Pd5HgP (P4/mmm) / PBEsol / N(E) within ~0.4 eV of E$_F$ 0.421 states/eV per atom
CdHg2Zn2S5 (R3m), (11-20) surface, 8.0 Å film / HSE06 / VBM depth below vacuum 6.45 eV
orthorhombic Ga$_2$InAs$_3$ (Pmm2), neutral gallium monovacancy (site 2 of 3), supercell size: 24 atoms, reference: pure elements / MACE-MPA-0 (machine-learned potential) / E$_{form}$ 2.27 eV
D03 Ta3W (Fm-3m) / HSE12 / theoretical electronic band gap 0.00 eV
orthorhombic CoTi$_3$ (Imm2) / vdW-DF3-opt2 / N(E) within ~0.2 eV of E$_F$ 1.147 states/eV per atom / average v$_F$ 1.799 10⁵ m/s
hexagonal Ga$_3$Ru$_2$Mg$_3$ (P-62m), cobalt dopant on a ruthenium site, 1 out of 6 / r2SCAN+rVV10 / substitution energy 0.72 eV
rhombohedral SiP (R3m), two-dimensional crystal, 4-layer slab / LDA (remark: doubtful) / VBM depth below vacuum 5.52 eV
trigonal W$_5$Ta$_4$ (P-3m1) / SOGGA / N(E) within ~0.2 eV of E$_F$ 0.663 states/eV per atom
rhombohedral NbTi$_3$N (R-3m), tungsten dopant on a niobium site, 1 out of 7 / r2SCAN / N(E) within ~0.4 eV of E$_F$ 0.590 states/eV per atom
rhombohedral AgRuCa$_2$O$_6$ (R3), neutral calcium monovacancy (site 2 of 2), periodic cell with 40 atoms / r2SCAN (remark: doubtful: the run may have ended in a false, metastable or unconverged electronic or spin state) / maximum local spin moment 0.745 Bohr magnetons
rhombohedral V$_2$TiHfN$_4$ (R3m), (11-20) facet, 7.5 Å thick / HSE06 / work function 3.22 eV
monoclinic V$_5$MnB$_8$ (C2) / SevenNet-0 (machine-learned potential) / enthalpy of formation -0.80 eV/atom
GeSi3 (P3m1), neutral Ge vacancy (site 2 of 2), 32-atom cell / PBEsol / average outward movement of the atoms coordinating the defect site -0.196 Å / maximum atomic displacement in the host lattice 0.275 Å
Hf2C (Fd-3m) / HSE06 / theoretical energy gap between occupied and unoccupied states 0.173 eV
rhombohedral CaBa$_4$Te$_5$ (R-3m), (11-20) facet, 9.6 Å thick / PET-OMat-S (machine-learned potential) / γ$_{surf}$ 0.45 J/m2
orthorhombic In$_2$La$_3$ (Immm) / PBEsol / N(E) within ~0.2 eV of E$_F$ 0.875 states/eV per atom